DFT results

With DFT-r2SCAN, we obtain for Zr4O7F (Imm2) an enthalpy of formation of -3.59 eV atom⁻¹.
Calculations on K3Cu2SiAs3 (P-62m) with r²SCAN+rVV10 yield an enthalpy of formation of -0.43 eV atom⁻¹.